According to transition-state theory on r2SCAN+rVV10, the reaction Si-O + NH3 → Si-NH2 + H-O of one molecule with one Si-O bond in glassy Hf$_2$Si$_2$O$_5$N$_2$ (single bond site chosen for a low-lying transition state (Si–O, 1.59 Å), Si attacked with 3 O and 1 N bonded, O leaving with 1 Si and 1 Hf bonded at 132° to the bond) (remark: not checked against measurements; a learned potential made the glass; other bonds change too; the highest of 3 saddles; includes the molecule's move from another atom, where it may react more easily; rough, as the saddle's unstable mode wasn't resolved; no tunnelling or back reaction) has a log₁₀ A (pre-exponential factor A in s⁻¹, with zero-point correction, 25 °C) of 12.9, a log₁₀ A (pre-exponential factor A in s⁻¹, with zero-point correction, 400 °C) of 12.6 and a log₁₀ A (pre-exponential factor A in s⁻¹, with zero-point correction, 900 °C) of 12.5.

At the transition-state theory on r2SCAN+rVV10 level, the reaction Al-O + CH3OH → Al-OCH3 + H-O of one molecule with one Al-O bond in glassy LaAlO$_3$ (at one 1.78 Å bond picked for a low transition state and for a low product, with the attacked Al bonded to 4 O, and the leaving O to 3 Al and 1 La at angles of 91°, 92° and 175° to the bond) (remark: not checked against measurements; a learned potential made the glass; other bonds change too; the attacked bond doesn't fully break; no tunnelling or back reaction) shows a log₁₀ A (pre-exponential factor A in s⁻¹, with zero-point correction, 25 °C) of 14.3, a log₁₀ A (pre-exponential factor A in s⁻¹, with zero-point correction, 400 °C) of 13.6 and a log₁₀ A (pre-exponential factor A in s⁻¹, with zero-point correction, 900 °C) of 13.5.

According to transition-state theory on r2SCAN+rVV10, the reaction Si-O + NH3 → Si-NH2 + H-O of one molecule with one Si-O bond in densified amorphous SiO2 (at one 1.64 Å bond picked for a low transition state, with the attacked Si bonded to 4 O, and the leaving O to 2 Si at an angle of 122° to the bond) (remark: not checked against measurements; the glass is a bond-switching model; no tunnelling or back reaction) has a log₁₀ A (pre-exponential factor A in s⁻¹, with zero-point correction, 900 °C) of 13.2.

At the transition-state theory on r2SCAN+rVV10 level, the reaction Si-O + H2 → Si-H + H-O of one molecule with one Si-O bond in glassy MgSiO$_3$ (attack at Si with 4 O nearest neighbors, breaking a typical 1.68 Å bond to O, which has 2 Si and 1 Mg neighbors and bond angles of 90° and 154° with that bond) (remark: not checked against measurements; a learned potential made the glass; no tunnelling or back reaction) shows a log₁₀ A (pre-exponential factor A in s⁻¹, with zero-point correction, 25 °C) of 11.3, a log₁₀ A (pre-exponential factor A in s⁻¹, with zero-point correction, 400 °C) of 11.6 and a log₁₀ A (pre-exponential factor A in s⁻¹, with zero-point correction, 900 °C) of 11.5.